Formula	Space group	Functional	Interband contribution to ε_2 at 3 eV	Interband contribution to ε_2 at 5 eV
Ta4NbB6	Cmmm	r²SCAN	14	12